First-principles data

Formula  Symmetry  System  Functional  Result
Zr2PtSe6  R-3, #148  without spin polarization  r²SCAN  atomic volume 26 Å³/atom
CsLuS2  R-3m  -  HSE  computed band gap 3.0 eV
Cr2SiO6  P42/mnm, #136  -  r²SCAN  highest magnetic moment on any atom 1.82 Bohr magnetons; magnetisation μ0M 0.58 T; Fermi-level spin polarization magnitude 100 %; lowest energy among non-FM spin configurations, referenced to FM 7 meV per magnetic atom
SnRbI3  Cmcm, #63  -  r²SCAN  E_f -1.0 eV per atom